Calculated properties

Cd3Zn12RuSe16 in I-42m, No. 121 by r2SCAN -> volume 23.8 Å³ per atom
TaOI2 in C2/m, No. 12 by DD-r²SCANH with spin-orbit coupling -> excess of the least direct gap over the band gap by DD-r2SCANH 0.15 eV
Au2ZrAl in Fm-3m, No. 225 by r2SCAN -> formation energy -0.59 eV per atom
Ca2Pt2Ga in C2/c, No. 15 by r²SCAN+rVV10 -> elongation of the equilibrium shape 1.08, flatness of the equilibrium shape 1.032, share of the equilibrium shape on its main form of face 16 %, mean surface energy of the equilibrium shape 1.24 J/m², formation energy of a 5 nm particle -0.833 eV per atom, sphericity of the equilibrium shape 0.96
HfMn6Sn6 in P6/mmm, No. 191, (0001) surface plane by RPBE -> surface energy 0.85 J/m²
MgNi3 in Pm-3m by r²SCAN+rVV10 -> volume 11.6 Å³ per atom
Ba4MgAg3 in Pmm2, No. 25, (111) surface plane by r2SCAN -> surface energy 0.42 J/m²
ScAl7N8 in Cm, (021) surface by r2SCAN -> surface energy 2.13 J/m²
V3GeC2 in P6_3/mmc, No. 194 by r2SCAN -> density 6.37 g/cm³, energy above competing phases 33 meV/atom, cohesive energy 6.06 eV/atom, states at Fermi level 0.70 per eV per atom
La3AlGe3 in Imm2, No. 44 by r²SCAN+rVV10 (remark: the magnetic order is undecided) -> largest atomic moment 0.16 μB, magnetisation 0.06 T, size of the spin polarisation at Fermi level 4 %, lead of parallel spins over the best other order 2 meV per magnetic atom
PrPdSnH2 in P63/mmc by r2SCAN (remark: 4f levels left out) -> computed band gap 0.00 eV
Sc3IrO6 in R-3, No. 148, start: r²SCAN by G0W0@r²SCAN -> least direct gap by G0W0 from r2SCAN 4.09 eV, excess of the least direct gap over the band gap by G0W0 from r2SCAN 0.00 eV